DFT results

crystal  symmetry  case  theory  remark  result  observed
Ta2CN  P-6m2  neutral N interstitial, 32-atom cell  v2-sregTM  -  density of states N(E) averaged over approximately E_F ± 0.4 eV 0.313 states/eV per atom  -
BaZnTiSe4 (barium zinc titanium selenide)  P4/nbm  -  PBEsol  -  calculated minimum direct band gap 1.925 eV  -
eta-Mn3N2 (110) surface  I4/mmm  4.0 Å thick film  PBEsol  not the ground state  work function 4.1 eV  -
Ti4NbC4 (titanium niobium carbide)  I4/m  -  HISS  -  density of states N(E) averaged over approximately E_F ± 0.4 eV 0.279 states/eV per atom  -
BeCN2  I-42d  Ge substituting for N, 1 in 24  HSE06  -  calculated widest band gap in the vicinity of the Fermi level 1.781 eV; calculated ε(lowest unoccupied) − ε(highest occupied) 1.781 eV; net spin magnetization integrated over the cell 1 μB; highest spin magnetic moment among all atomic sites 0.077 μB  -
intermetallic Fe2PtPd  P2/m  molybdenum substituting for iron (site 1 of 3), 1-in-16 replacement  PBEsol  doubtful  a-axis lattice constant 5.357 Å; lattice constant b 2.678 Å; cell length c 7.933 Å; average distance from the dopant site to its 12 nearest neighbors 2.674 Å; change in average atomic volume 0.601 %  -
α-RbN3  I4/mcm  -  GW (G₀W₀@r2SCAN)  -  calculated bandgap energy 7.2 eV  -
intermetallic WFe2Al (110) surface  P4/mmm  8.1 Å thick film  HSE06  -  work function 4.9 eV  -
intermetallic MnPt2Pd6  C2/m  -  HSE06  not the ground state  calculated bandgap energy 0.0 eV  -
Cs2SnPbSe6  P1  -  HSEsol  doubtful  hole conductivity effective mass (directional harmonic mean) 1.707 m_0  -
Y3GeTe2  C2/m  I substituting for Te (site 1 of 3), 1 in 12  r2SCAN  -  ΔE_sub 1.3 eV  -
wolframite-type NbScO4  -  -  PBEsol  -  atomic volume 12 Å^3/atom  -
intermetallic CaNi2Pd2Ga6  Amm2  -  r2SCAN+rVV10  doubtful: it includes the strain energy of another functional's geometry  energy relative to the composition-weighted average of CaPd4Ga6 and CaNi4Ga6 in their P-6m2 forms -6.851 meV atom⁻¹  -
ZrHf3S5Te3  Pm  neutral sulfur monovacancy (site 1 of 5), pure-element reservoirs, 24-atom supercell  rVV10  -  energy of formation 4.3 eV  -
Ru3RhAl4  I4/mmm  neutral Al-on-Ru antisite (site 1 of 2), 40-atom cell, from the pure elements  r2SCAN+SOC  -  energy of formation 0.3 eV  -
K4As3PH4  P1  -  PBEsol  -  ρ_calc 2.252 g/cm3; average nearest-neighbor distance 1.911 Å; a-axis lattice constant 6.116 Å; lattice constant b 6.495 Å; cell length c 8.308 Å; mean nearest-neighbour (NN) separation for phosphorus 1.463 Å  -
PoHgSe2  C2/m  sheet, 1 layer  HSEsol  -  calculated minimum direct band gap 2.186 eV  -
CaTa2NbO8 (calcium tantalum niobium oxide)  Cm  -  PBEsol+DMFT  -  largest long-lived d-shell local moment in the paramagnetic state 0.549 μB; instantaneous d-shell moment (maximum over sites) 1.467 μB; quasiparticle mass enhancement 1.795  -
intermetallic NbNi3 (0001) surface  P6_3/mmc  8.5 Å thick film  HSE06  -  density of states N(E) averaged over approximately E_F ± 0.2 eV 0.508 states/eV per atom  -
HgZnSe2  P1  neutral Zn vacancy (site 1 of 2), 32-atom cell, from the pure elements  r2SCAN  -  energy of formation 3.2 eV  -
BaAgCuSe2 (barium silver copper selenide)  Cmme  -  r2SCAN+SOC  -  atomic volume 24 Å^3/atom  -
monoclinic NbInO4  -  rhenium substituting for niobium, 1-in-4 replacement  optB88-vdW  -  net spin magnetization integrated over the cell 2 μB; highest spin magnetic moment among all atomic sites 1.423 μB  -
MgAl2O4 spinel  Fd-3m  Lu substituting for Mg, 1 in 8  HSE06  doubtful  net spin magnetization integrated over the cell 0.000 μB; highest spin magnetic moment among all atomic sites 0.000 μB  -
α-quartz GeO2  P3_121  -  r2SCAN+D3(BJ)  -  formation energy from the elements -1.8 eV per atom  formation enthalpy -131.7 kcal/mol (quartz type)